## GdAu2 (space group P6/mmm), at 3 GPa
DFT (PBEsol) results
elastic stiffness c13: 73.76 GPa
elastic stiffness c33: 99.32 GPa
elastic stiffness c44: 29.78 GPa
largest atomic spin magnetic moment: 6.995 μB
Voigt-Reuss-Hill Poisson ratio ν_VRH: 0.390
longitudinal wave velocity of the polycrystalline aggregate: 3.107 km/s

## trigonal GaBBi₂ (space group P3m1), +1.6% biaxial strain in the (0001) plane, other dimensions held
DFT (PBE) results
remark: doubtful
ΔE vs. the undeformed cell: 4.265 meV atom⁻¹

## orthorhombic Na₄Mg₂SeS₃ (space group Fmm2)
DFT-LDA results
calculated bandgap: 2.4 eV

## defect chalcopyrite zinc gallium selenide
HSE06@PBE results
calculated bandgap: 2.4 eV
experiment: band gap = 2.2 eV (defect chalcopyrite, 298 K, approximate)

## thortveitite-type indium disilicate, +2% biaxial strain in the (001) plane
CHGNet 0.3.0 (machine-learned potential) results
ΔE vs. the undeformed cell: 4.805 meV atom⁻¹
⟨σ∥⟩ (tension positive): 2.992 GPa

## NiAs-type TiAs (space group P63/mmc), started as NiAs type
DFT (r2SCAN) results
elastic stiffness c13: 104.0 GPa
elastic stiffness c33: 216.4 GPa
elastic stiffness c44: 117.5 GPa
total energy with respect to the P63/mmc structure: 6.62 meV atom⁻¹
Voigt-Reuss-Hill Poisson ratio ν_VRH: 0.253
longitudinal wave velocity of the polycrystalline aggregate: 6.232 km/s

## cubic sodium tantalum niobium oxide Na₂TaNbO₆ (space group Fm-3m)
GW (G₀W₀@PBE) results
calculated direct band gap: 2.945 eV

## CuAu-ordered Ga2PAs (space group P-4m2), +1% biaxial strain in the (001) plane, other dimensions held
HSE06@PBE results
calculated direct band gap: 1.394 eV
experiment: GaP0.5As0.5 (alloy, F-43m): smallest direct gap = 2.04 eV (polycrystal, 1e+17 carriers per cm³, 300 K, electroreflectance)

## tetragonal GaBP₂ (space group P-4m2)
DFT (r2SCAN) results
heat of formation: -0.3 eV atom⁻¹

## rhombohedral PdNi intermetallic (space group R-3m)
optB88-vdW results
calculated bandgap: 0.0 eV

## hexagonal ordered Ta₀.₅Nb₀.₅N (space group P-6), -0.5% biaxial strain in the (0001) plane
DFT (PBE) results
average volume per atom: 12 A^3/atom

## hexagonal VSiC₂ (space group P6₃mc), on the lattice of TaSiC2
DFT (PBEsol) results
calculated bandgap: 0.0 eV

## WMoSeTe3 (space group Pm)
PBE+D3(BJ) results
minimum distance from Mo to its nearest neighbors: 2.619 Å
longest Mo–neighbour distance in the first coordination sphere: 2.951 Å

## VSe₂ (vanadium diselenide), isolated sheet, -0.5% uniaxial strain along a shortest lattice vector
DFT (PBE) results
remark: not the ground state
vacuum work function: 5.0 eV

## monoclinic ordered Zr₀.₅Ti₀.₅N (space group C2)
DFT (PBEsol) results
heat of formation: -1.9 eV atom⁻¹

## CrVTe4 (space group Imma), at 2 GPa
DFT (PBEsol) results
net magnetic moment μ: 0.6 Bohr magnetons per atom